Formula  Space group  Case  Method  Remark  Result
bare GaP (110) surface  -  reaction GaCl3(g) → GaCl2* + Cl* (dissociative adsorption; GaCl2 goes to the P atom and Cl to the Ga atom) at two bonded surface atoms (bare Ga and bare P), 1.25 nm² cell  HSE06-D3(BJ)//r2SCAN+rVV10  its k-points omit Γ, so the gap may be too wide  calculated E_LUMO − E_HOMO of the thin slab before the step (surface states counted) 2.34 eV; vacuum-referenced highest occupied level of the unreacted slab -6.03 eV; E_LUMO of the slab vs. vacuum (before the step) -3.69 eV; calculated band gap of the thin slab at the transition state (surface states included) 2.38 eV; calculated electronic gap of the thin slab model with its surface states after reaction and before any product desorbs 2.44 eV
amorphous oxide of Ga and Zn in the atomic ratio 1:1  -  O atom (bonded to 1 Ga and 2 Zn; 2.13 Å from the defect) at an O vacancy holding two H (charge +2; as one H on metal and a hydroxyl; the missing O was bonded to 2 Ga and 1 Zn; nearest metals Ga at 1.5 Å, Zn at 2.4 Å, Ga at 2.5 Å, Zn at 3.1 Å and Zn at 3.3 Å)  DFT (r2SCAN)  such values missed their lab check; a learned potential made the glass  ¹⁷O quadrupolar coupling constant C_Q 4.12 MHz; EFG asymmetry parameter η 0.32
ZrC  Fm-3m  Sn migration by the vacancy mechanism, on Zr's site, paired with a vacancy of Zr, rich limits set by the pure elements or spontaneous vacancies, ignoring other compounds  DFT (r2SCAN)  this method missed its lab check; a lower path may be missing; diffusion in real samples may be far faster  activation energy for diffusion including vacancy formation in the zirconium-rich limit 10.53 eV; activation energy for diffusion including vacancy formation in the carbon-rich limit 9.39 eV
a regular Al-O bond near the interface of Al2SiO5 on GaN(0001)  -  1.1 Å into the amorphous Al2SiO5 from interface 2, the N face, (000-1), of GaN against Al2SiO5, total charge 0, reaction: Al-O + H2 → Al-H + H-O  r2SCAN+rVV10 + transition-state theory with a kT/h prefactor  one path at one site in one model; the bonds that change differ from those named; not checked against measurements  decadic logarithm of the forward rate constant in 1/s, corrected for zero-point energy, at 125 °C -3.6; decadic logarithm of the forward rate constant in 1/s, corrected for zero-point energy, at 400 °C 3.4
baddeleyite (ZrO₂)  -  Cl_O–Mg_Zr complex, charge 0, spin 1/2, on the O site with 3 Zr at a mean 2.09 Å, about C1 symmetry, nucleus: O with 3 Zr at 2.05 to 2.13 Å, 2.69 Å from the atom with the most spin  hybrid DFT (HSE06)  this charge is never the stable one  isotropic ¹⁷O hyperfine constant A_iso -6.04 MHz; ¹⁷O dipolar hyperfine coupling T (A∥ = a_iso + 2T) -5.37 MHz; oxygen-17 quadrupole coupling constant (QCC) -0.97 MHz; EFG asymmetry parameter η 0.69; Voronoi spin population of the atom 0.029 electrons; local s-channel spin population (PAW-sphere projection) 0.001 electrons
hydroxylated wurtzite ZnO(0001) with 5.6 bridging OH/nm²  -  reaction OH* + MeOH → OMe* + H2O (surface group's replacement), 1.08 nm² cell  RPBE//r2SCAN+rVV10  not checked against measurements; a barrierless path may exist; the polar slab has an unscreened field; the product isn't quite the equation's; the saddle may be that of another motion  transition-state energy relative to the adsorbed state 0.00 eV; apparent barrier referenced to separated reactants -0.24 eV; reverse activation barrier measured from the adsorbed final state 0.36 eV; overall kinetic barrier for reaction and desorption (largest cumulative climb between any state and a later one) 0.75 eV
beta-Si3N4  P63/m  C on Si's site next to a vacancy of N, on the N site with 3 Si neighbours at a mean 1.74 Å, net spin 0 μB at charge -1 and 1 μB at charge -2, in a metastable form at charge -1  HISS  -  ΔQ (-1/-2) 1.02 amu^½ Å; maximum ionic displacement between the -1 and -2 charge states 0.11 Å
diamond cubic Si  Fd-3m  C on Si's site next to interstitial Cr, net spin 5 μB at charge +1 and 4 μB at charge 0, in a metastable form at charge 0  DFT (r2SCAN)  the pair isn't bound at some charges; such values missed their lab check  emission bandwidth at 0 K for hole capture by a center of charge 0 0.13 eV
first intermediate on the reaction profile for Ga-P bond breaking in water with H₃PO₄ as the etchant (GaP represented by the Ga(OH)₂(H₂O)-PH₂ cluster)  -  2 further explicit waters, etchant at 1 mol/L, a path on which the metal first binds the new group; at this point: with the bond whole and a new group other than water on the metal  B3LYP-D4/C-PCM  -  Ga–P(leaving group) distance 2.320 Å
AlN(10-10), with one OH on each top Al and one H on each top N  -  recoil ejection of NH from the surface, kick along the outward normal to the group NH as a whole, which has 3 N-Al bonds to the surface and whose N lies 2.25 Å below the highest atom, 0.93 nm² cell at 0 K  DFT (r2SCAN)  not checked against measurements  unrelaxed removal energy of neutral NH (all atoms fixed) 7.98 eV
hexagonal La₂O₃  P-3m1  Y_La–V_O complex, charge -1, spin 1/2, on the O site with 6 La at a mean 2.73 Å, about C1 symmetry, nucleus: La with 7 O at 2.31 to 2.77 Å, 3.96 Å from the atom with the most spin  hybrid DFT (HSE06)  this charge is never the stable one; the defect's images may have set the spin's place; the isotropic part lacks core polarization  smallest-magnitude principal value of the ¹³⁹La hyperfine tensor 13.8 MHz; principal ¹³⁹La hyperfine coupling of second-largest magnitude 14.4 MHz; largest-magnitude principal value of the ¹³⁹La hyperfine tensor 15.0 MHz
[CH3][N]1[SiH]2[N]([CH3])[C]12[CH3] adsorbed on Ni(111)  -  -  rev-vdW-DF2  this method missed its lab check; some starts fell apart, so it may be short-lived  E_ads (negative if bound) -3.61 eV; energy of formation from CH₄(g), NH₃(g), SiH₄(g) and H₂(g) 1.76 eV
amorphous oxide of In and Zn in the atomic ratio 2:1  -  O atom (bonded to 4 In; 3.93 Å from the defect) at interstitial H (charge +1; as a hydroxyl; nearest metals Zn at 2.3 Å, Zn at 2.4 Å, In at 2.7 Å, Zn at 2.9 Å and In at 2.9 Å)  DFT (r2SCAN)  not checked against measurements; a learned potential made the glass; without the cell's charged background, about 0.2 eV higher per unit of positive charge; with the core hole its sign may differ  initial-state O 1s core-level binding energy shift relative to the O average in the defect-free film -0.14 eV; initial-state O 1s core-level shift (CLS) from the same atom's binding energy in the pristine structure 0.12 eV
the reaction Ni(dmap)2* → Ni(CH3N(CH3)CH2C(CH3)O)(dmap)* + H* on Al/Ni-terminated NiAl(110) precovered with 2.4 CH3 per nm²  -  1.64 nm² cell, dmap: 1-dimethylamino-2-propoxide  harmonic transition-state theory on rev-vdW-DF2  this method missed its lab check on clean surfaces' barriers; may be too fast, as any rise to the separated fragments isn't counted  log10(k_f/s⁻¹) at 200 °C 0.8; log10(k_f/s⁻¹) at 300 °C 2.9; log10(k_f/s⁻¹) at 400 °C 4.4
α-cristobalite SiO2(101) with 4.9 single silanols per nm²  -  band of the Si-O stretch of OH bonded to Si (mixed with the bend of OH bonded to Si; motion of the slab's own bonds; 7 modes per cell) at the reacting site after the step O-MoOCl3* + NH3 → O-MoOCl2(NH2)* + HCl (earlier: MoOCl4 binds at O-H and loses Cl as HCl), 1.6 nm² cell  DFT (PBEsol)  such values missed their lab check in r2SCAN+rVV10; the product may have lower forms  ω_harm (intensity-weighted mean) 892 1/cm
SiHCl3 adsorbed on hydroxylated β-Ga2O3(010), with 5.8 terminal OH and 5.8 bridging OH per nm²  -  coverage 0.73 per nm², intact  r2SCAN+rVV10  at best metastable, as a reacted form is lower in r2SCAN+rVV10; a bond of the surface opens  net charge of the adsorbed species by Bader partitioning 0.21 e; vacuum level shift upon adsorption 0.44 eV